Calculations on Hf2VSi2 (P4/mbm, #127) with DFT-r2SCAN yield a Si–Si nearest-neighbor distance of 2.40 Å, a minimum vanadium–silicon bond distance d_min of 2.60 Å and a minimum hafnium–silicon bond distance d_min of 2.63 Å.
Calculations on K2CaCl4 (Pbam, #55) with r2SCAN+rVV10 yield a minimum calcium–chlorine bond distance d_min of 2.68 Å and a minimum potassium–chlorine bond distance d_min of 3.06 Å.
With r2SCAN+rVV10, we obtain for C5H9NO5Rh (P-1, #2) a minimum hydrogen–carbon bond distance d_min of 1.09 Å, a minimum carbon–oxygen bond distance d_min of 1.25 Å, a minimum nitrogen–carbon bond distance d_min of 1.33 Å and a minimum rhodium–oxygen bond distance d_min of 2.03 Å.
Calculations on ordered Mg2.5Zn2.5Pd (Immm, #71) with DFT-r2SCAN yield a Zn–Zn nearest-neighbor distance of 2.42 Å, a minimum palladium–zinc bond distance d_min of 2.52 Å and a minimum magnesium–palladium bond distance d_min of 2.74 Å.
With DFT-r2SCAN, we obtain for Mn2PdAu9 (P4/mmm, #123) a minimum manganese–gold bond distance d_min of 2.84 Å, an Au–Au nearest-neighbor distance of 2.87 Å and a minimum palladium–gold bond distance d_min of 2.88 Å.
Calculations on Bi(HSeO3)(SeO3) (Cmc21, #36) with r2SCAN+rVV10 yield a minimum hydrogen–oxygen bond distance d_min of 0.97 Å, a minimum selenium–oxygen bond distance d_min of 1.68 Å and a minimum bismuth–oxygen bond distance d_min of 2.18 Å.
With r2SCAN+U, we obtain for Ac2MnSnO6 (C2/m, #12) a minimum tin–oxygen bond distance d_min of 2.06 Å, a minimum manganese–oxygen bond distance d_min of 2.15 Å and a minimum actinium–oxygen bond distance d_min of 2.48 Å.
With DFT-r2SCAN, we obtain for TlVO2(TeO3) (Pna21) a minimum vanadium–oxygen bond distance d_min of 1.66 Å, a minimum tellurium–oxygen bond distance d_min of 1.86 Å and a minimum thallium–oxygen bond distance d_min of 2.77 Å.
With r2SCAN+rVV10, we obtain for Rb3Tm2BiS6 (C2/m) a minimum thulium–sulfur bond distance d_min of 2.72 Å, a minimum bismuth–sulfur bond distance d_min of 2.83 Å and a minimum rubidium–sulfur bond distance d_min of 3.24 Å.
With DFT-r2SCAN, we obtain for cubic antiperovskite Mn3InN a minimum manganese–nitrogen bond distance d_min of 2.05 Å and a minimum manganese–indium bond distance d_min of 2.90 Å.
With DFT-r2SCAN, we obtain for Mn5ZnGa4 (P4/mmm, #123) a minimum manganese–gallium bond distance d_min of 2.67 Å and a minimum manganese–zinc bond distance d_min of 2.68 Å.
Calculations on Rb2In2Sb3 (P21/c, #14) with r2SCAN+rVV10 yield a minimum indium–antimony bond distance d_min of 2.82 Å, a minimum rubidium–antimony bond distance d_min of 3.54 Å and a minimum rubidium–indium bond distance d_min of 3.60 Å.
With DFT-r2SCAN, we obtain for Sr2RuZn6 (P-3m1, #164) a minimum ruthenium–zinc bond distance d_min of 2.57 Å and a minimum strontium–zinc bond distance d_min of 3.15 Å.
Calculations on LaTiGe3 (P63/mmc, #194) with DFT-r2SCAN yield a Ge–Ge nearest-neighbor distance of 2.56 Å, a minimum titanium–germanium bond distance d_min of 2.62 Å and a minimum lanthanum–germanium bond distance d_min of 3.17 Å.
With DFT-r2SCAN, we obtain for Ca6Au2Ga (Fmmm, #69) a minimum calcium–gold bond distance d_min of 3.06 Å and a minimum calcium–gallium bond distance d_min of 3.14 Å.
Calculations on Cs2TlTiCl6 (P-1, #2) with r2SCAN+U+rVV10 yield a minimum titanium–chlorine bond distance d_min of 2.43 Å, a minimum thallium–chlorine bond distance d_min of 3.02 Å and a minimum cesium–chlorine bond distance d_min of 3.52 Å.
Calculations on Sr3Pt2Si4 (C2/m, #12) with DFT-r2SCAN yield a minimum platinum–silicon bond distance d_min of 2.35 Å and a minimum strontium–silicon bond distance d_min of 3.31 Å.
With DFT-r2SCAN, we obtain for CuAlSe2 (R3m) a minimum aluminum–selenium bond distance d_min of 2.30 Å and a minimum copper–selenium bond distance d_min of 2.35 Å.
Calculations on Tl3Al7S12 (P21, #4) with DFT-r2SCAN yield a minimum aluminum–sulfur bond distance d_min of 2.21 Å and a minimum thallium–sulfur bond distance d_min of 2.98 Å.
With DFT-r2SCAN, we obtain for EuTa2N4 (Cmcm, #63) a minimum tantalum–nitrogen bond distance d_min of 1.99 Å and a minimum europium–nitrogen bond distance d_min of 2.45 Å.
Calculations on Li4NiCuGa2 (P-4m2, #115) with DFT-r2SCAN yield a minimum lithium–gallium bond distance d_min of 2.51 Å, a minimum nickel–gallium bond distance d_min of 2.51 Å, a Li–Li nearest-neighbor distance of 2.55 Å and a minimum lithium–copper bond distance d_min of 2.56 Å.
With r2SCAN+U, we obtain for Fe2P2O7·2H2O (P21/c, #14) a minimum hydrogen–oxygen bond distance d_min of 0.97 Å, a minimum phosphorus–oxygen bond distance d_min of 1.51 Å and a minimum iron–oxygen bond distance d_min of 2.02 Å.
With DFT-r2SCAN, we obtain for ordered BaMg2Sn1.5Ge0.5 (P-4m2, #115) a minimum magnesium–tin bond distance d_min of 2.83 Å, a minimum magnesium–germanium bond distance d_min of 2.86 Å and a minimum barium–magnesium bond distance d_min of 3.70 Å.
With r2SCAN+rVV10, we obtain for Cs4U(SCN)8 (P4/n, #85) a minimum carbon–nitrogen bond distance d_min of 1.18 Å, a minimum carbon–sulfur bond distance d_min of 1.61 Å, a minimum uranium–nitrogen bond distance d_min of 2.41 Å and a minimum cesium–nitrogen bond distance d_min of 3.25 Å.